Computed values

| formula | symmetry | case | method | remark | result |
|---|---|---|---|---|---|
| α-cristobalite SiO2(101) with 4.9 single silanols per nm² | - | band of the O-H stretch of OH bonded to Hf (one mode per cell) at the reacting site after the step Hf-O-H* + Zr(NMe2)4 → Hf-O-Zr(NMe2)3* + HNMe2 (earlier: HfCl4 binds at O-H and loses Cl as HCl, then H2O replaces the grafted group's Cl with OH, releasing HCl (three times)), 1.6 nm² cell | r2SCAN+rVV10 | such values missed their lab check in r2SCAN+rVV10; the product may have lower forms | harmonic normal-mode frequency 3864 cm-1; anharmonic wavenumber estimated from a Morse potential 3678 cm-1; harmonic frequency with H replaced by D 2815 cm-1 |
| β-Ga2O3 | C2/m | substitutional Zn impurity at the Ga site neighboring a substitutional S impurity at the O site, defect charge +1, 3-fold O site (O–Ga 1.84–1.94 Å) and 6-fold Ga site (Ga–O 1.94–2.07 Å) | DFT (r2SCAN) | such values missed their lab check, which had only other elements | ΔEB(Ga 2p) w.r.t. perfect bulk (initial-state approx., 1 atom, 5.6 Å from defect center) 0.84 eV |
| rock salt ZnO with Na on 4.17% of the cation sites and Y on 4.17% of the cation sites | - | stress-free, one quasi-random Zn44Na2Y2O48 cell | HSE06 on r2SCAN+rVV10 geometries | the same calculation in r2SCAN+rVV10 missed its lab check | relative energy with respect to the wurtzite phase 210.3 meV per formula unit |
| CH3C(CH2)CH3 adsorbed on the Al-terminated NiAl(100) surface | - | - | optB88-vdW//rev-vdW-DF2 | the same calculation in rev-vdW-DF2 missed its lab check | surface binding energy of the adsorbate, Eb (negative if bound) -1.67 eV; reaction energy of formation from gaseous CH4 and gaseous H2 1.60 eV |
| gaseous Ru(CO)4(py) | - | name: tetracarbonyl(pyridine)ruthenium | ωB97M-V//ωB97X-D3(BJ) | not checked against measurements | first vertical ionization energy 7.34 eV; adiabatic ionisation potential (AIP) 6.35 eV; electron affinity (vertical) 0.41 eV; adiabatic electron affinity (AEA) with the anion as a loose complex of fragments 1.00 eV; vertical detachment energy of the anion (weakly bound fragments) 2.57 eV |
| orthorhombic HfO2 | Pca2_1 | substitutional La impurity at the Hf site neighboring a substitutional F impurity at the O site, charge +1, spin 1/2, on the O site with 3 Hf at a mean 2.10 Å, about C1 symmetry, nucleus: Hf with 7 O at 2.02 to 2.26 Å, 2.1 Å from the atom with the most spin | hybrid DFT (HSE06) | a lower, rearranged state exists; the electron may be partly the host's own; the isotropic part lacks core polarization | ¹⁷⁷Hf isotropic hyperfine parameter a_iso -25.4 MHz; ¹⁷⁷Hf anisotropic hyperfine parameter b (A∥ = a + 2b) -0.85 MHz |
| TiI4 + SiF2 → Ti(SiF2I)I3 (insertion, gas phase) | - | - | ωB97M-V//ωB97X-D3(BJ) | this method missed its lab check on transition metals' reaction enthalpies | ΔHr(T = 298 K) -60.2 kJ mol⁻¹; molar Gibbs energy change on reaction at 100 °C and a pressure of 1 bar -1.7 kJ mol⁻¹; molar Gibbs energy change on reaction at 200 °C and a pressure of 1 bar 14.7 kJ mol⁻¹; molar Gibbs energy change on reaction at 300 °C and a pressure of 1 bar 31.1 kJ mol⁻¹; molar Gibbs energy change on reaction at 400 °C and a pressure of 1 bar 47.4 kJ mol⁻¹ |
| Ga-substituted Pbca ZrO2 (antipolar orthorhombic), Ga/(all cations) = 6.25%, compensating O vacancy site fraction = 1.56% | - | epitaxially strained to the (111) plane of the polar phase at -1% biaxial strain, in its own lowest-energy orientation, single Zr30Ga2O63 SQS | DFT-PBEsol | not checked against measurements | shortest cell edge in the pseudocubic setting 4.996 Å; pseudocubic lattice parameter bpc, with apc ≤ bpc ≤ cpc 5.056 Å; longest pseudocubic lattice constant 5.212 Å |
| slab of hexagonal wurtzite Zn0.67Mg0.33O(0001) in contact on both sides with the B-terminated surface of short-circuited TiB2(0001) electrodes | - | 8 cation monolayers, alloy ordered with zigzag chains of the minor cation, misfit taken up by straining the AlB2-type TiB2, atomically abrupt interfaces, no domain walls | HSE06 band edges on the r2SCAN+rVV10 line-up | this method missed its lab check; the electrode is strained by up to 7.3%; an electrode reconstructed; carriers spilled into the film in r2SCAN+rVV10, so barriers and fields reflect a pinned band edge, not the interface | conduction-band offset from the electrode Fermi level (P away from the interface) -0.72 eV; conduction-band offset from the electrode Fermi level (P toward the interface) 1.66 eV; hole Schottky barrier height with polarization pointing away from the interface 4.14 eV; hole barrier height for polarization directed toward the interface 1.76 eV |
| AlN | - | substitutional P impurity at the Al site, spin magnetic moments of 1 and 0 μB in charge states -1 and -2, respectively | hybrid DFT (HSE06) | one charge is never the lowest (negative U); such values missed their lab check | emission linewidth at 0 K for hole capture by the -2 charge state 0.55 eV |
| Mo | Im-3m | cleavage through a sheet of Ru on Mo sites in the (100) plane, 2.52 Ru per nm² or 1 per 4 primitive cells of the plane, neutral cell, cut between atomic planes 1.58 Å apart | DFT (r2SCAN) | this method missed its lab check; r2SCAN probably overstates the clean faces' magnetism | change in relaxed cleavage energy per ruthenium atom (energy of segregation from the crystal to the cleaved surface, negative means embrittlement) -1.21 eV; relative change in relaxed cleavage energy compared with the pristine crystal -7.2 % |
| transition state of boron in-diffusion at the (110) surface of copper | - | 1.8 boron atoms nm⁻², on the path linking the energetically preferred shallow (≤ 2.15 Å) and deeper (2.15–4.3 Å) subsurface positions | rev-vdW-DF2 | - | signed vertical distance of B above the clean slab's top atoms -2.95 Å; closest boron–copper contact distance 1.93 Å; net Bader charge of B -0.16 e |